Computed values

Formula; Space group; Functional; Result
Lu3Ni3Bi4; I-43d, No. 220; r²SCAN; average volume per atom 21.9 Å³ per atom
Os2FeSn; Fm-3m; r²SCAN; "density 15.32 g/cm3; energy above the convex hull of competing phases 305 meV atom⁻¹; cohesion energy 5.74 eV/atom; total DOS at the Fermi energy 0.47 per eV per atom"
LuCuMgTe3; R3m, No. 160; HSE; computed energy gap 1.22 eV
Pt3Tl2; P63/mmc, No. 194; r2SCAN+rVV10; E_form -0.15 eV/atom